[r2SCAN meta-GGA] tetragonal Ti2VZnN (P4/mmm): nearest neighbours (V–N) = 1.95 Å, nearest neighbours (Ti–N) = 2.06 Å, nearest neighbours (Ti–Zn) = 2.84 Å
[r2SCAN meta-GGA] tetragonal Sc5Ag4In (P4/mmm): nearest neighbours (Sc–Ag) = 2.94 Å, nearest neighbours (Sc–In) = 3.09 Å
[r2SCAN meta-GGA] hexagonal BaRh6SiSb3 (P-6m2): nearest neighbours (Rh–Si) = 2.48 Å, nearest neighbours (Rh–Sb) = 2.66 Å, nearest neighbours (Ba–Sb) = 3.23 Å
[r2SCAN+rVV10] triclinic C12H6N2O9Re2 (P-1): nearest neighbours (N–H) = 1.01 Å, nearest neighbours (C–H) = 1.09 Å, nearest neighbours (C–O) = 1.14 Å, nearest neighbours (C–N) = 1.33 Å, nearest neighbours (Re–C) = 1.90 Å
[r2SCAN meta-GGA] SrRu2Ga2B (P4/mmm): nearest neighbours (Ru–B) = 2.10 Å, nearest neighbours (Ru–Ga) = 2.56 Å, nearest neighbours (Sr–B) = 2.84 Å
[r2SCAN meta-GGA] Mn2Fe21B6 (Fm-3m): nearest neighbours (Fe–B) = 2.10 Å, nearest neighbours (Fe–Fe) = 2.37 Å, nearest neighbours (Mn–Fe) = 2.48 Å
[r2SCAN+rVV10] orthorhombic Cs2PdI2Cl2 (Cmmm): nearest neighbours (Pd–Cl) = 2.32 Å, nearest neighbours (Pd–I) = 2.65 Å, nearest neighbours (Cs–Cl) = 3.46 Å
[r2SCAN+rVV10] tetragonal Cs2KHTe (P4/mmm): nearest neighbours (K–H) = 2.75 Å, nearest neighbours (Cs–H) = 2.89 Å, nearest neighbours (Cs–Te) = 4.00 Å
[r2SCAN+rVV10] orthorhombic Ag3BiTe4 (Pmn21): nearest neighbours (Ag–Te) = 2.73 Å, nearest neighbours (Bi–Te) = 2.92 Å
[r2SCAN+rVV10] FeAlSb6 (C2/m): nearest neighbours (Fe–Sb) = 2.53 Å, nearest neighbours (Al–Sb) = 2.74 Å
[r2SCAN meta-GGA] cubic Na4BrCl3 (Pm-3m): nearest neighbours (Na–Br) = 2.85 Å, nearest neighbours (Na–Cl) = 2.85 Å
[r2SCAN meta-GGA] orthorhombic La4InSi3 (Pmm2): nearest neighbours (Si–Si) = 2.55 Å, nearest neighbours (In–Si) = 2.69 Å, nearest neighbours (La–Si) = 3.20 Å, nearest neighbours (La–In) = 3.25 Å
[r2SCAN+U+rVV10] monoclinic Cu2NpI6 (C2/m): nearest neighbours (Cu–I) = 2.60 Å, nearest neighbours (Np–I) = 2.99 Å
[r2SCAN meta-GGA] LaPdAuGa2 (P4/nmm): nearest neighbours (Pd–Ga) = 2.52 Å, nearest neighbours (Au–Ga) = 2.55 Å, nearest neighbours (La–Au) = 3.35 Å
[r2SCAN meta-GGA] NaEuCr2O8 (I-4): nearest neighbours (Cr–O) = 1.65 Å, nearest neighbours (Eu–O) = 2.43 Å, nearest neighbours (Na–O) = 2.48 Å
[r2SCAN meta-GGA] V2CuAl (I4/mmm): nearest neighbours (Cu–Al) = 2.54 Å, nearest neighbours (V–V) = 2.54 Å
[r2SCAN+U+rVV10] RbCaTiBr6 (C2/c): nearest neighbours (Ti–Br) = 2.59 Å, nearest neighbours (Ca–Br) = 2.86 Å, nearest neighbours (Rb–Br) = 3.35 Å
[r2SCAN+rVV10] trigonal CsHgRhCl6 (P312): nearest neighbours (Rh–Cl) = 2.34 Å, nearest neighbours (Hg–Cl) = 2.68 Å, nearest neighbours (Cs–Cl) = 3.41 Å
[r2SCAN meta-GGA] orthorhombic HfPdAg (Cmcm): nearest neighbours (Hf–Pd) = 2.75 Å, nearest neighbours (Ag–Ag) = 2.77 Å
[r2SCAN+rVV10] monoclinic C15H8N2OS (P21): nearest neighbours (C–H) = 1.08 Å, nearest neighbours (C–N) = 1.16 Å, nearest neighbours (C–O) = 1.23 Å, nearest neighbours (C–C) = 1.38 Å, nearest neighbours (C–S) = 1.72 Å
[r2SCAN+rVV10] trigonal GaSiAsTe (P3m1): nearest neighbours (Ga–Si) = 2.37 Å, nearest neighbours (Si–As) = 2.45 Å, nearest neighbours (Ga–Te) = 2.60 Å
[r2SCAN meta-GGA] triclinic LaBePuN3 (P-1): nearest neighbours (Be–N) = 1.64 Å, nearest neighbours (Pu–N) = 2.24 Å, nearest neighbours (La–N) = 2.54 Å
[r2SCAN meta-GGA] ScNi2Al (Fm-3m): nearest neighbours (Ni–Al) = 2.60 Å, nearest neighbours (Sc–Ni) = 2.60 Å
[r2SCAN meta-GGA] monoclinic Li2Tl(CO3)(PO4) (P21/m): nearest neighbours (C–O) = 1.27 Å, nearest neighbours (P–O) = 1.54 Å, nearest neighbours (Li–O) = 1.98 Å, nearest neighbours (Tl–O) = 2.18 Å
[r2SCAN+rVV10] tetragonal Rb2HgCdCl6 (I4/m): nearest neighbours (Cd–Cl) = 2.61 Å, nearest neighbours (Hg–Cl) = 2.61 Å, nearest neighbours (Rb–Cl) = 3.31 Å
[r2SCAN+rVV10] monoclinic NaTlBr3 (C2/c): nearest neighbours (Tl–Br) = 2.72 Å, nearest neighbours (Na–Br) = 2.96 Å
[r2SCAN meta-GGA] orthorhombic Y6MgCo2 (Immm): nearest neighbours (Co–Co) = 2.20 Å, nearest neighbours (Y–Co) = 2.73 Å, nearest neighbours (Y–Mg) = 3.12 Å
[r2SCAN meta-GGA] cubic NiIrCuAl (F-43m): nearest neighbours (Ir–Cu) = 2.52 Å, nearest neighbours (Ni–Al) = 2.52 Å, nearest neighbours (Ni–Cu) = 2.52 Å
[r2SCAN meta-GGA] orthorhombic Ir6Zn5Sn (Immm): nearest neighbours (Ir–Zn) = 2.59 Å, nearest neighbours (Ir–Sn) = 2.67 Å
[r2SCAN meta-GGA] orthorhombic AuP3 (Pmmn): nearest neighbours (P–P) = 2.19 Å, nearest neighbours (Au–P) = 2.40 Å
[r2SCAN meta-GGA] orthorhombic Ba2NpN3 (Cmme): nearest neighbours (Np–N) = 1.96 Å, nearest neighbours (Ba–N) = 2.83 Å
[r2SCAN meta-GGA] hexagonal CaCu2Sn (P63/mmc): nearest neighbours (Cu–Sn) = 2.59 Å, nearest neighbours (Ca–Cu) = 2.99 Å